Calculations on Nb on Ti's site in TiTaN2 [I41/amd] (an ordered alloy) with r2SCAN yield a Bader charge on Nb of 1.58 e, a Nb site moment, m(Nb) of 0 Bohr magnetons, a V<sub>rel</sub> of 4.1 Å3, a d<sub>min</sub>(Nb-N) of 2.22 Å and a d<sub>min</sub>(Nb-Ta) of 2.86 Å. Calculations on Nb on Ti's site in RuTi [Pm-3m] with r2SCAN yield a Bader charge on Nb of 1.20 e, a Nb site moment, m(Nb) of 0 Bohr magnetons, a V<sub>rel</sub> of 2.7 Å3, a d<sub>min</sub>(Nb-Ru) of 2.67 Å and a d<sub>min</sub>(Nb-Ti) of 3.09 Å. With r2SCAN, we obtain for Nb migration by the interstitial mechanism in IrSi [Pnma] (axes b < a < c) a Bader charge of Nb in the lowest-energy configuration of 1.54 e, a magnetic moment of Nb in the lowest-energy state of 0 Bohr magnetons, a relaxation volume Ω<sub>rel</sub> of the lowest-energy state of 25.5 Å3, a nearest niobium-iridium separation in the lowest-energy state of 2.63 Å and a nearest niobium-silicon separation in the lowest-energy state of 2.65 Å. Calculations on an additional niobium atom in the amorphous W<sub>64</sub>B<sub>20</sub>N<sub>16</sub> matrix (starting positions at the largest voids, after relaxation, mean over sites) with r2SCAN (remark: a learned potential made the glass) yield a Bader charge of Nb at the saddle point of the lowest-barrier hop of 1.10 e, a volume of the Bader basin of Nb at the easiest hop's saddle of 13.2 Å3, an atomic magnetic moment of Nb at the saddle of the minimum-barrier hop of 0 Bohr magnetons and a distance between Nb and the closest neighboring atom at the saddle point of the lowest-barrier jump of 2.13 Å. Calculations on an additional niobium atom in the amorphous W<sub>50</sub>Si<sub>20</sub>N<sub>30</sub> matrix (starting positions at the largest voids, after relaxation, mean over sites) with r2SCAN (remark: a learned potential made the glass) yield a Bader charge of Nb at rest of 1.38 e, a Bader atomic volume of Nb in the relaxed resting position of 12.8 Å3, a Nb magnetic moment at the energy minimum of 0 Bohr magnetons and a distance from Nb to its nearest neighbor at rest of 2.12 Å.